DFT results

Q: What does r2SCAN give for HfMn$_2$Ti$_6$ (C2/m) (face: (2 0 3))?
A: The surface energy γ of the (203) face with its energetically favored termination is 2.22 J/m^2.